PBEsol on r²SCAN geometries gives an extra W atom in amorphous GeS2 (mean over cells' lowest sites) (remark: not checked against measurements; a learned potential made the glass; the guest binds to a flaw of the glass in some cells; inside a band) a transition level (4+/2+) above E_v of -0.86 eV.
r²SCAN+rVV10//rev-vdW-DF2 gives the reaction Cu(P(CH3)3)(acac)(g) + 11/2 O3(g) → Cu(s) + CH3C(O)CHO(g) + P(CH3)3(g) + 2 CO2(g) + 11/2 O2(g) + 3/2 H2O(g) (acac: acetylacetonate) (remark: this method missed its lab check, putting depositions too far uphill) an electronic energy of reaction of -19.73 eV, a free energy of reaction, ΔG_r, at 200 °C and a partial pressure of 1 bar for each gas of -22.91 eV, a free energy of reaction, ΔG_r, at 300 °C and a partial pressure of 1 bar for each gas of -23.57 eV and a free energy of reaction, ΔG_r, at 400 °C and a partial pressure of 1 bar for each gas of -24.21 eV.
HSE06 predicts that a Ga vacancy near the interface of Al2O3 on As-terminated In0.5Ga0.5As(001) (2.4 Å into the In0.5Ga0.5As from interface 2, the lower As-terminated (001) face of In0.5Ga0.5As against Al2O3, at a site bonded to 4 As) (remark: one site in one model) has an integrated spin density in charge state -2 of 1 μ_B, a shortest As-As distance across the vacancy in charge state -2 of 3.09 Å and a largest atomic Hirshfeld spin population, on As, charge state -2 of 0.60 μ_B.
HSE06 predicts that interstitial Pd (Pd_i) in zircon-type HfSiO4 (remark: a lower state may be missing; a further charge may be stable; the carriers may be the host's own; a charge may not be stable; this method missed its lab check) has a lowest stable charge state of -4 e.
B2GP-PLYP-D3(BJ)//ωB97X-D3(BJ) predicts that the gas-phase dissociation Co(CO)2(NO)(NCMe) → Co(CO)2(NCMe) + NO (NCMe: acetonitrile) (remark: not checked against measurements; spin-contaminated) has a dissociation energy at 0 K of 1.47 eV.
rev-vdW-DF2 predicts that the reaction Rh(CH2CHCH2)(CO)2* → Rh(CO)2* + CH2CHCH2* on Si-terminated MnP-type RhSi(011) (axes b < a < c) precovered with 20.2 Rh per nm² (surface cell area 1.58 nm²) (remark: this method missed its lab check on clean surfaces' barriers; an adsorbed state may be short-lived; it may split as it lands; the surface itself rearranges) has a transition-state energy relative to the adsorbed reactant of 0.21 eV.
r2SCAN predicts that Cr_i migration in fluorite CaF2 (path: the lowest for long-range travel, charge +1) (remark: depends on the cell's size; the supercell may bias an open shell's anisotropy; not checked against measurements) has a lowest principal value of the elastic dipole difference, saddle point minus orientation-averaged ground state (positive = expansive) of 0.3 eV, a ΔP_2 (ΔP_1 ≤ ΔP_2 ≤ ΔP_3), principal values of the saddle-point elastic dipole minus the orientation-averaged ground-state dipole, positive = expansive of 7.2 eV and a largest principal value of the saddle-point elastic dipole tensor relative to the orientationally averaged ground-state dipole tensor (positive for lattice expansion) of 14.1 eV.
r²SCAN + T-matrix and Boltzmann transport gives a W substitutional on Ga (W_Ga) in zincblende GaAs in F-43m (neutral charge state with 1 unpaired electron) (remark: this method missed its lab check; leaves out scattering by the defect's spin or reorientation; rough, as the forces aren't linear in the displacement; the force constants are rough; sensitive to a small gap between the defect's levels) a n_defect for a 10% reduction in κ_L at room temperature of 1.1e+19 per cm³ and a n_defect for a 50% reduction in κ_L at room temperature of 1.7e+20 per cm³.
r²SCAN on HSE06 geometries predicts that a defect pair of a Be substitutional on Si and interstitial O (Be_Si–O_i) in 4H-SiC (4H polytype, charge -1, spin 1/2, on the quasi-cubic site of Si, about Cs symmetry, nucleus: Si with 1 O at 1.67 Å and 3 C at 1.83 to 1.87 Å, 2.49 Å from the atom with the most spin) (remark: the isotropic part lacks core polarization) has an A_iso(²⁹Si) of -51.3 MHz and a ²⁹Si dipolar hyperfine coupling T (A∥ = a_iso + 2T) of -2.24 MHz.
LAK on r²SCAN geometries predicts that an In atom (bonded to 6 O; 2.34 Å from the defect) at interstitial H (charge -1; as a hydroxyl; nearest metals In at 2.3 Å, Ga at 2.5 Å, Ga at 2.6 Å, Ga at 2.7 Å and Zn at 3.0 Å) in amorphous In-Ga-Zn oxide (In:Ga:Zn = 2:3:1) (remark: such values missed their lab check, which had only other elements; a learned potential made the glass; metals trap two of the electrons, and in HSE06 such forms are almost never as stable as charge +1; includes a lasting rearrangement of the glass) has an indium-115 quadrupolar coupling C_Q of 115 MHz.
PBEsol gives diffusion of the interstitial H along the coincidence interface of Al3Sc(111) with Si-terminated 3C-SiC(111) (matched at 4:13 surface cells, rotated by 13.9°, SiC strained by 4.1% and 4.1%) (remark: the same calculation in r2SCAN missed its lab check; an idealized interface) an E_segr vs the same defect in bulk Al3Sc (<0 = bound) of -0.74 eV.
ωB97M-V//ωB97X-D3(BJ) predicts that the gas-phase addition MoO2Cl2 + SiH3N(CH3)2 → MoO(N(CH3)2)(SiH3O)Cl2 (remark: not checked against measurements) has a 298 K reaction enthalpy of -75.3 kJ mol⁻¹, a Δ_rG(100 °C, 1 bar) of -12.8 kJ mol⁻¹, a Δ_rG(200 °C, 1 bar) of 5.2 kJ mol⁻¹, a Δ_rG(300 °C, 1 bar) of 23.2 kJ mol⁻¹ and a Δ_rG(400 °C, 1 bar) of 41.2 kJ mol⁻¹.
CCSD(T)//ωB97X-D3(BJ) predicts that the reaction of Hf(NH2)Cl3 with NH3 to form Hf(NH2)2Cl2 and HCl in the gas phase (remark: the same calculation in ωB97M-V missed its lab check on activation energies; the saddle lies below the separated products; its basis overbinds saddles with such heavy atoms, so the barrier is probably too low) has an enthalpic barrier at 298 K from infinitely separated reactants along the singlet reaction path of 73.0 kJ mol⁻¹.
LAK on r²SCAN geometries gives MgZnO2:Zr (space group Pmc2₁) with Zr substituting 6.25% of Mg, [Zr_Mg] = 1.3×10²¹ cm⁻³ (ordered-alloy model without spin-orbit coupling, periodic arrangement of neutral dopant atoms, undoped bulk r2SCAN cell dimensions) (remark: not checked against measurements) an E_F − E_C of 1.508 eV.
RPBE//rev-vdW-DF2 gives cyclo-CCCHCHCH adsorbed on Ir(100) (remark: the same calculation in rev-vdW-DF2 missed its lab check) an E_form using CH4 gas and H2 gas as references of 6.35 eV.
r2SCAN predicts that brittle cleavage parallel to the (211) crystallographic plane of LiF in Fm-3m (cleaved between atomic layers 0.81 Å apart, each surface terminated by both Li and F) has a decohesion stress at 0.15 Å opening without atomic relaxation of 10.2 GPa, a decohesion stress at 0.3 Å opening without atomic relaxation of 16.3 GPa, a decohesion stress at 0.45 Å opening without atomic relaxation of 19.9 GPa, a decohesion stress at 0.6 Å opening without atomic relaxation of 21.6 GPa, a decohesion stress at 0.68 Å opening without atomic relaxation of 21.5 GPa and a decohesion stress at 0.8 Å opening without atomic relaxation of 21.4 GPa.
DD-r²SCAN predicts that a defect pair of a S substitutional on N and a Si substitutional on B (S_N–Si_B) in c-BN (ground-state structure at each charge state q) (remark: the pair may not be bound; not checked against measurements) has a double donor level (2+/1+) above E_v of 4.69 eV, a rate of change with pressure of E_T − E_V for the (+2/+1) level of 1 meV/GPa and a linear pressure coefficient of E_CBM − ε(+2/+1) of 3 meV/GPa.
r²SCAN+rVV10//rev-vdW-DF2 gives adsorbed CH3 on the silicon-terminated (111) surface of C54-phase TiSi2 already bearing 10.3 chlorine adatoms per square nanometer (surface cell area 1.36 nm²) (remark: the same calculation in rev-vdW-DF2 missed its lab check on clean surfaces; the surface itself rearranges; the layer rearranges into a lower form than its reference; an adsorbed state may be short-lived; the layer has a lower arrangement that the search missed; may include a further rebuilding of the surface) an E_ads (negative if bound) of -1.76 eV.
HISS predicts that a-In-Ga-O (In:Ga = 3:1) containing an H_i defect (number of atoms: 180, sample index: 7, Fermi level: CBM, reference: ½H2) (remark: a learned potential made the glass; the activation energy is too high, to judge by measurements) has a ΔE_f(min) + ΔE_m(long-range) for charge state +1 of 0.25 eV.
r2SCAN gives an O atom (bonded to 1 In and 2 Ga; 2.78 Å from the defect) at interstitial H (charge +1; as a hydroxyl; nearest metals Ga at 2.4 Å, Ga at 2.5 Å, In at 2.5 Å, Ga at 2.6 Å and In at 2.8 Å) in amorphous indium gallium oxide with an atomic In:Ga ratio of 1:2 (remark: such values missed their lab check; a learned potential made the glass) an electric quadrupole coupling constant C_Q of the O-17 nucleus of 5.85 MHz and an EFG asymmetry parameter η of 0.40.
r²SCAN+rVV10 on r²SCAN geometries gives cleavage along a (111) plane doped with S at Rh sites in Rh in Fm-3m (S areal density 4.0 nm⁻², i.e. 1 per 4 in-plane primitive cells, uncharged cell, interlayer spacing 2.19 Å at the cut) (remark: not checked against measurements; r2SCAN probably overstates the clean faces' magnetism) a rigid ΔW_sep per S atom (doped minus pure crystal) of -1.69 eV, a maximum traction under rigid separation (estimated at the r2SCAN peak-traction opening) of 28.9 GPa and an estimated change in peak cohesive stress (σ_max − σ_max,pure)/σ_max,pure at the r2SCAN peak-traction opening of -21.9 %.
LC-ωPBE-D3(BJ)/SMD//B3LYP-D4 gives cleavage of the Si–C bond in Si(OSiH3)2(OH)-CH3, a molecular model of low-k organosilicate glass, by the NH2O⁻ ion in water (3 added explicit waters, c(etchant) = 1 mol/L, associative path instead of the lowest path located) (remark: this method missed its lab check) a Gibbs free energy barrier at 25 °C (largest rise from the reactants or any preceding minimum) of 160.8 kJ mol⁻¹.
r²SCAN+rVV10 predicts that a single Au adatom on α-cristobalite SiO2(101) with 2.4 OSiMe3 and 2.4 OH per nm² (adsorbed without reacting with the surface) (remark: this method missed its lab check; may include a change of the surface itself; an atom lies within the surface) has an E_b = E_slab + E_atom − E_slab+atom of 0.68 eV.
PBEsol gives the band of the torsion of CH3 bonded to N (mixed with the skeletal bend at Si bonded to three C and N; one mode per cell) at the reacting site after the step SiMe3(NMe2) → SiMe3* + NMe2* on bare (0001) surface of β-Si3N4 (cell area 1.5 nm²) (remark: not checked against measurements; the product may have lower forms; less sure, as it couples to atoms that were held) an IR intensity per cell with the field normal to the surface of 0.0 km/mol.